At the harmonic transition-state theory on rev-vdW-DF2 level, the reaction SiF2* → SiF* + F* on Si-terminated HfSi(210) (axes b < c < a) (remark: this method missed its lab check on barriers) shows a log10(kf/s⁻¹) at 200 °C of 10.1, a log10(kf/s⁻¹) at 300 °C of 10.6, a log10(kf/s⁻¹) at 400 °C of 10.9, a log10 of the backward rate constant in site⁻¹ s⁻¹ at 300 °C and unit coverages of 10.1 and a base-10 logarithm of the reactive sticking coefficient at 300 °C of 0.0.
According to HSE06, interstitial H near the interface of SiO2 on the polar faces of 4H-SiC (model 3) (1.4 Å into the amorphous SiO2 from interface 1, the Si face, (0001), of 4H-SiC against SiO2, bonded to 1 C at charge +1, bonded to 1 C at charge -1) (remark: one site in one model; shallow levels aren't counted; its rebonding leaves an atom further out short of a bond) has a stable charge state in the p-type limit (EF at the top of the 4H-SiC valence band) of 1 e and a stable charge q for a Fermi energy at the 4H-SiC conduction-band edge of -1 e.
According to PBEsol on HSE06 geometries, a regular Si-Si bond with added Cl (charge 0; spin moment 1 μB; 1.0 Å into the Si from the interface; nearest its centre are Si at 0.9 Å, Cl at 1.7 Å and Si at 1.9 Å) in a stack of SiO2/Si(001) (model 2) (remark: atoms' shifts narrowly missed their lab check; one small model of the interface; the named bond stays whole, and another breaks) has an initial-state Si 2p BE with the defect minus that without it, for one atom 3.1 Å from the defect center of 0.03 eV, an initial-state Si 2p BE with the defect minus that without it, for one atom 3.2 Å from the defect center of 0.03 eV, an initial-state ΔBE(Si 2p) due to the defect (avg. of 2 atoms, 3.4 Å from defect center) of 0.12 eV, a defect-induced Si 2p XPS binding energy shift in the initial-state approximation for the one atom of the lower-valued of 2 types located 4.0 Å from the center of the defect of 0.01 eV, a defect-induced Si 2p core-level binding energy shift (initial-state approximation, single atom at 4.0 Å from the defect centre, higher-valued of 2 groups there) of 0.08 eV and an initial-state O 1s BE with the defect minus that without it, for one atom 4.0 Å from the defect center of -0.06 eV.
At the ωB97M-V//ωB97X-D3(BJ) level, an intermediate of the gas-phase ligand exchange ScCl3 + In(CH3)3 → Sc(CH3)Cl2 + In(CH3)2Cl (singlet, with both the old and the new bonds) (remark: not checked against measurements) shows an enthalpy at 298 K with respect to the infinitely separated reactants of -128.9 kJ mol⁻¹.
At the LAK on r2SCAN geometries level, an O atom (bonded to 2 Ga and 1 Zn; 3.83 Å from the defect) at interstitial H (charge -1; as a hydroxyl; nearest metals Ga at 2.4 Å, Ga at 2.6 Å, Ga at 2.9 Å, Zn at 3.0 Å and Ga at 3.1 Å) in a-GaZnO (Ga:Zn = 2:1) (remark: such values missed their lab check; a learned potential made the glass; metals trap two of the electrons) shows a ¹⁷O NMR quadrupolar coupling parameter C_Q of 5.16 MHz.
At the r2SCAN level, Au_{Ta} in ferroelectric LiTaO3 [#161] shows a nearest-neighbour Au–O distance, charge state +3 of 1.97 Å, an Au displacement from the ideal lattice site, charge state +3 of 0.17 Å, a nearest-neighbour Au–O distance, charge state +2 of 1.97 Å, an Au displacement from the ideal lattice site, charge state +2 of 0.10 Å, a nearest-neighbour Au–O distance, charge state +1 of 1.98 Å and an Au displacement from the ideal lattice site, charge state +1 of 0.11 Å.
At the PBEsol level, the band of the bend of OH bonded to two Hf (the 2nd highest in wavenumber of 3 such; one mode per cell) at the reacting site after the step N-H* + MoO2Cl2 → N-MoO2Cl* + HCl on aminated monoclinic HfO2(001) bearing 3.8 μ-NH2 and 3.8 μ-OH per nm² (lateral cell size 1.1 nm²) (remark: not checked against measurements; the product may have lower forms; rough, from few k-points) shows an IR intensity per cell summed over both in-plane directions of 140 km/mol.
At the HSE06-D3(BJ)//r2SCAN+rVV10 with a ωB97M-V cluster correction level, the reaction O-SiCl3* + H2O + pyridine → O-SiCl2(OH)* + pyridine·HCl (co-reactant's ligand exchange; following O-H* + SiCl4 → O-SiCl3* + HCl; the grafted Si is bonded to one O of the surface) on α-cristobalite SiO2(101) with 4.9 single silanols per nm² (1.63 nm² cell) (remark: r2SCAN+rVV10 missed its lab check on barriers; a higher saddle may lie on the way; the saddle covers only a later part of the step; the saddle covers only part of the step) shows a reverse barrier from the adsorbed products of 0.65 eV.
At the r2SCAN+rVV10 level, the band of the bend of CH bonded to two C and Ru (the 7th highest in wavenumber of 7 such; 6 modes per cell) at the reacting site after the step RuCp2 → Ru(C5H5)* + C5H5* on clean Ru(0001) (lateral cell size 1.0 nm²) (remark: such values missed their lab check in r2SCAN+rVV10; the product may have lower forms) shows an intensity-weighted mean harmonic frequency of 779 cm^-1 and a vibrational wavenumber in the harmonic approximation with hydrogen exchanged for deuterium of 584 cm^-1.
At the PBEsol at r2SCAN's lattice level, the S_{As}–C_{As} complex in zinc blende GaAs (charge 0, Cs symmetry, local vibrational mode: the 2nd highest of 3) shows a harmonic vibrational frequency (64-site supercell, single k-point) of 567 cm^-1.
At the PBE0-D3(BJ)//ωB97X-D3(BJ) level, the gas-phase dissociative ionization e⁻ + SeH(hmds) → Se(hmds) + H⁺ + 2 e⁻ (hmds: bis(trimethylsilyl)amido) (remark: not checked against measurements) shows an Eth (thermochemical, 0 K) of 16.36 eV.
At the G0W0@ωB97X-D3(BJ)//ωB97X-D3(BJ) level, gaseous InMe(NHtBu) (name: (tert-butylamido)(methyl)indium) (remark: not checked against measurements) shows an IE of occupied level 13, numbered from the top with degenerate levels merged of 15.7 eV, an IE of occupied level 14, numbered from the top with degenerate levels merged of 18.0 eV, an IE of occupied level 15, numbered from the top with degenerate levels merged of 21.5 eV, an IE of occupied level 16, numbered from the top with degenerate levels merged of 22.2 eV, an IE of occupied level 17, numbered from the top with degenerate levels merged of 23.0 eV and an IE of occupied level 18, numbered from the top with degenerate levels merged of 23.8 eV.
According to DD-r2SCAN, the V_{In}–Si_{Ga} complex in InGaZnO4 [#10] (cations ordered, In site, first shell of 6 O with mean distance 2.19 Å, m_tot = 2 μB at q = +2 and 1 μB at q = +1) (remark: the same atoms are lower as another defect; such values missed their lab check) has a FWHM at 0 K of the luminescence from electron capture by a centre of charge +2 of 0.52 eV.
At the optB88-vdW on rev-vdW-DF2 geometries level, an ordered monolayer of the amine C12H27N (R-NH2 → RNH2*, R = dodecyl) on clean Au(111) (remark: this kind of calculation missed its lab check; without the herringbone reconstruction; at one density or more, not every molecule is bonded to the surface) shows a packing density with the lowest energy per molecule among 3.92, 4.58 and 5.49 of 5.49 molecules/nm².
At the r2SCAN ΔSCF level, Pd_{Mg} in B1 MgO (charge +2, atom: Mg with 6 O at 2.06 to 2.14 Å, 3.0 Å from the defect) (remark: such values missed their lab check, which had only other elements; the frozen core may make Mg's shifts 10 to 20% too large) shows a ΔBE(Mg 2p) vs. defect-free bulk of 0.78 eV, an initial-state contribution to the Mg 2p core-level shift relative to the perfect crystal of 0.82 eV and a core-hole screening component of the magnesium 2p XPS chemical shift vs. the defect-free crystal of -0.04 eV.
According to r2SCAN+rVV10, AlN, layered hexagonal, buckling suppressed by constraint, cation-site dopants Be (25%) and Si (25%) (stress-free, Al24Be12Si12N48 SQS supercell, one configuration) (remark: not checked against measurements) has an energy referenced to the wurtzite polymorph of 366.6 meV per formula unit.
At the r2SCAN+rVV10 level, wurtzite Al0.75Sc0.25N:O with 6.25% anion-site substitution and 2.08% of cation sites vacant for charge compensation ((0001) film, +1% biaxial strain, Al35Sc12N45O3 SQS cell, homogeneous polarization switching via the h-BN-like structure) shows a volume per cation at the transition state of 20.23 Å3, an axial ratio c/a of the saddle-point configuration of 1.357 and a calculated band gap Eg (at the transition state) of 2.27 eV.
According to r2SCAN molecular dynamics, the recoil ejection of O from the surface of bare (1-102) surface of α-Al2O3 (oxygen at a depth of 0.92 Å from the slab's highest atom, attached through 4 O–Al bonds, recoiling perpendicularly outward, 0 K, 1.22 nm² cell) (remark: not checked against measurements; from the kinematics of one elastic head-on hit from behind, so not a sputtering threshold) has an E_min for He ions to deliver the threshold recoil of 20.8 eV, an E_min for Ne ions to deliver the threshold recoil of 13.5 eV, an E_min for Ar ions to deliver the threshold recoil of 16.3 eV, an E_min for Kr ions to deliver the threshold recoil of 24.7 eV, an E_min for Xe ions to deliver the threshold recoil of 34.4 eV and an electron energy Ee required to produce the threshold recoil in a head-on elastic collision of 89.2 keV.
According to HSE06, the S_{Si}–As_{Si} complex in diamond cubic Si [#227] (charge 0, spin 1/2, about Cs symmetry, nucleus: S with 3 Si at 2.28 to 2.31 Å, part of the defect, 2.3 Å from the atom with the most spin) (remark: the cell is far too small for this state) has a ³³S quadrupolar coupling constant CQ of 30.8 MHz, a nuclear quadrupole coupling asymmetry η of 0.01, a spin-up minus spin-down electron count in the atom's Voronoi cell of 0.027 electrons, a site-projected net spin of s character (PAW sphere) of 0.029 electrons, a Np↑ − Np↓ in the atom's PAW sphere of -0.010 electrons and a d-orbital spin population in the atom's PAW sphere of 0.003 electrons.
According to r2SCAN, an O atom (bonded to 3 Ga; 2.26 Å from the defect) at interstitial H (charge -1; as H on metal; nearest metals Ga at 1.6 Å, Ga at 1.9 Å, Ga at 2.6 Å, Ga at 2.9 Å and Ga at 3.0 Å) in amorphous In-Ga oxide (In:Ga = 1:5) (remark: such values missed their lab check; a learned potential made the glass; usually not the lowest form at this charge) has a ¹⁷O NMR quadrupolar coupling parameter C_Q of 4.98 MHz and an asymmetry parameter of the nuclear quadrupole interaction of 0.77.
At the harmonic transition-state theory on optB88-vdW//rev-vdW-DF2 level, the reaction CH3N(CH2)CH2* → CH3NCH2* + CH2* on Al/Cu-terminated θ-CuAl2(101) (remark: the same calculation in rev-vdW-DF2 missed its lab check on barriers) shows a log10(kf/s⁻¹) at 200 °C of 2.8, a log10(kf/s⁻¹) at 300 °C of 4.7, a log10(kf/s⁻¹) at 400 °C of 6.1 and a log10 of the backward rate constant in site⁻¹ s⁻¹ at 300 °C and unit coverages of 0.3.
At the RPBE-D3//r2SCAN+rVV10 level, SiH(NMe2)3 adsorbed on Si0.5Ge0.5(100), with OH on each dimer's Si and H on its Ge, on alternate sides of the row (intact molecule, surface coverage 0.82 nm^-2) (remark: not checked against measurements; one random arrangement of the alloy) shows an adsorption energy, negative when adsorption is favourable of -0.74 eV.
According to PBEsol on r2SCAN geometries, Sc_{Al} in OsAl [#221] (remark: not checked against measurements) has a solution energy of Sc relative to bulk Sc and bulk Al of 0.15 eV.
According to r2SCAN, InAs [F-43m] (under a constant hydrostatic pressure of 8 GPa, in tension along [100], other stresses relaxed, stress and strain counted from the hydrostatic state) has a minimum phonon frequency over q-points commensurate with a small supercell at a tensile strain of 17.5% (excluding acoustic modes at Γ, imaginary given as negative) of 0.94 THz.
According to HSE06+D3(BJ), an O vacancy near the a-HfO2/monolayer-WSe2 interface (distance to interface 1 = 2.5 Å, in a-HfO2, Hf coordination number 3) (remark: one site in one model; shallow levels aren't counted; the defect moves or rebonds away from this site; a lower structure may be missing) has a lowest-energy charge state throughout the monolayer WSe2 gap of 2 e.
At the HSE06 level, an O vacancy with added 2 H near the interface of SiO2 on Si0.75Ge0.25(110) strained to Si (0.3 Å into the amorphous SiO2 from interface 1) (remark: one site in one model; a metastable level; the passivant doesn't stay bonded at the defect; this method missed its lab check) shows a thermodynamic charge transition level ε(+2/+1) referenced to the Si0.75Ge0.25 valence band maximum of 0.46 eV.
At the r2SCAN+rVV10//rev-vdW-DF2 level, Rh(acac)(cod) adsorbed on Rh(211) precovered with 7.9 O per nm² (1.78 nm² cell, acac: acetylacetonate, cod: 1,5-cyclooctadiene) (remark: the same calculation in rev-vdW-DF2 missed its lab check on clean surfaces; the surface itself rearranges; the slab's lower magnetic state isn't used) shows a surface binding energy of the adsorbate, Eb (negative if bound) of -2.08 eV.
At the r2SCAN level, the oxygen vacancy with 2 neighboring O replaced by 2 N near the interface between amorphous SiO2 and amorphous InGaZnO4 (model 2) (d_int = 0.5 Å (in a-InGaZnO4, from interface #2)) (remark: one site in one model; a metastable level in HSE06; the glass itself may hold the carrier; involves a charge at which two N have bonded as N2 or its anion; the defect moves or rebonds away from this site; a nearby site is lower; a lower state of another sort isn't counted; includes a wider rearrangement of the stack; an unsure charge correction; the same calculation in HSE06 missed its lab check) shows a trap energy ET − EV for the +5/+4 transition, with respect to the a-InGaZnO4 valence band of 1.10 eV.
At the RPBE on rescaled rev-vdW-DF2 geometries level, F at a subsurface interstitial site of the Si/Ti-terminated Ti5Si3(0001) surface (2.1 F atoms/nm², lowest-energy site within 2.15 Å below the surface) (remark: the same calculation in rev-vdW-DF2 missed its lab check on pure metals; not fully relaxed; reference state: not fully relaxed) shows an energy relative to the F adatom of 1.68 eV.
At the HSE06 ΔSCF on r2SCAN geometries level, an O atom (neighbours Ga at 1.85 Å (which has 4 O), Ga at 1.86 Å (5 O), Zn at 2.00 Å (4 O); 1.65 Å from the defect) at an O vacancy (charge +2; the missing O was bonded to 2 Ga and 1 Zn; nearest metals Zn at 1.8 Å, Ga at 2.0 Å, Ga at 2.4 Å, Ga at 3.0 Å and Zn at 3.2 Å) in a-GaZnO (Ga:Zn = 1:1) (remark: not checked against measurements; a learned potential made the glass; without the cell's charged background, about 0.2 eV higher per unit of positive charge) shows an O 1s BE shift vs. mean O BE of the defect-free film of 0.34 eV.
At the LAK on r2SCAN geometries level, a Zn atom (bonded to 4 O; 2.70 Å from the defect) at an O vacancy (charge +2; the missing O was bonded to 2 Ga and 1 Zn; nearest metals Ga at 2.0 Å, Zn at 2.1 Å, Zn at 2.7 Å, Ga at 3.2 Å and Ga at 3.2 Å) in amorphous In-Ga-Zn oxide (In:Ga:Zn = 2:3:1) (remark: such values missed their lab check; a learned potential made the glass; includes a lasting rearrangement of the glass) shows a QCC C_Q for Zn-67 of 29.7 MHz.
At the r2SCAN+rVV10 level, a P(001) slab [#64] (black-phosphorus-type structure, axes a < c < b, 17.9 Å slab, relaxed in the 1×1 cell, cut between atomic planes 0.76 Å apart, for the P atom 1.34 Å below the outermost atom) shows an atomic displacement along the outward surface normal from the bulk-truncated position of -0.17 Å, a lateral displacement relative to the bulk-terminated position of 0.43 Å, a Bader charge of -0.10 e and a minimum P-P distance of 2.136 Å.